Calculated properties

[r2SCAN] KVCl6 (#216), +2% uniaxial strain along [111], other dimensions held: calculated electronic band gap = 0.96 eV
[r2SCAN] antiperovskite Ba3SnO, +1.2% biaxial strain in the (110) plane: volumetric mass density = 5.462 g/cm^3, average distance from each atom to its closest neighbor = 2.966 angstrom, d_min(Sn–first shell) = 3.839 angstrom, maximum distance from Sn to its first-shell neighbors = 3.912 angstrom, out-of-plane strain ε⊥ for the (110) orientation = -0.684 %
[r2SCAN] MgCu2I4 (I-42m): CBM effective mass = 0.25 m_e
[PBEsol+DMFT] HfNi7 (P-6m2), +2.4% shear strain between [1-100] and [0001]: calculated electronic band gap = 0.00 eV
[OFR2] ZrCu2Sn (#194): calculated electronic band gap = 0.00 eV
[HSE06] YZnSn (P63/mmc), +1% biaxial strain in the (0001) plane: volume = 22.7 Å³/atom
[PBEsol] ZrTaV2GeSi (#6): heat of formation = -0.65 eV/atom
[PET-OMat-S (machine-learned potential)] La2Ir4GeSi3 (P-4m2), -3.6% biaxial strain in the (001) plane, other dimensions held: strain energy per atom = 56.87 meV atom⁻¹, half-trace of the in-plane stress tensor (compression negative) = -15.37 GPa
[HSE06+D3(BJ)] Sb4Te2S (#166): calculated electronic band gap = 0.00 eV
[rSCAN] Ba2BiSb3Se8 (#8): calculated electronic band gap = 0.52 eV
[PET-MAD-S 1.6 (machine-learned potential)] Fr9Bi2Sb (#71), -2.25% biaxial strain in the (010) plane (remark: doubtful: it relaxed to a cell whose proportions differ from the given one's by over 8%): strain energy per atom = 4.588 meV atom⁻¹, half-trace of the in-plane stress tensor (compression negative) = -0.543 GPa
[TPSS] Al4GeSb2Se (I-42m): calculated direct gap Eg,dir = 0.862 eV